PtSn2NbTe7Se (space group Pm) (uniaxially strained by -2.25% along [001]) was studied in PBEsol, where its maximum distance from Sn to its first-shell neighbors equals 3.058 angstrom and its average transverse strain equals 0.959 %.
Within r2SCAN, Cu5AuSn2 (space group Amm2) (-0.75% biaxial strain in the (001) plane) is found to have a maximum distance from Sn to its first-shell neighbors of 3.021 angstrom and a strain perpendicular to the (001) plane of 1.091 %.
Within r2SCAN, Sn2Cd2SiO8 (space group C2/m) (P = 5 GPa) is found to have a maximum distance from Sn to its first-shell neighbors of 2.265 angstrom and a (V − V0)/V0 of -4.547 %.
Within r2SCAN, Sn2CuAuPd4 (space group Pmmm) (under biaxial strain of -1.5% in the (001) plane) is found to have a maximum distance from Sn to its first-shell neighbors of 2.965 angstrom and a strain perpendicular to the (001) plane of 2.067 %.
Sn4PdRhBa2 (space group Amm2) was studied in r2SCAN, where its maximum distance from Sn to its first-shell neighbors equals 3.165 angstrom.
Within r2SCAN, Hg3SnCd2Te6 (space group Cm) (P = 6 GPa) is found to have a maximum distance from Sn to its first-shell neighbors of 3.000 angstrom and a (V − V0)/V0 of -8.934 %.
CuSn2Te3 (space group Immm) was studied in r2SCAN, where its maximum distance from Sn to its first-shell neighbors equals 3.125 angstrom.
Pd7Sn3 (space group C2/m) (+1% biaxial strain in the (001) plane) was studied in r2SCAN, where its maximum distance from Sn to its first-shell neighbors equals 3.464 angstrom and its strain perpendicular to the (001) plane equals -1.194 %.
BiSn2Pd8 (space group C2/m) (uniaxially strained by -0.8% along [100]) was studied in r2SCAN, where its maximum distance from Sn to its first-shell neighbors equals 2.769 angstrom and its average transverse strain equals 0.303 %.
Ti4Sn3SrO12 (space group Amm2) (P = 12 GPa) was studied in r2SCAN, where its maximum distance from Sn to its first-shell neighbors equals 2.425 angstrom and its (V − V0)/V0 equals -13.07 %.
Within r2SCAN, columbite-type tin dioxide is found to have a maximum distance from Sn to its first-shell neighbors of 2.111 angstrom.
Sn2CoCu4Ag (space group Pmm2) (under biaxial strain of +2% in the (010) plane) was studied in r2SCAN, where its maximum distance from Sn to its first-shell neighbors equals 3.117 angstrom and its strain perpendicular to the (010) plane equals -2.074 %.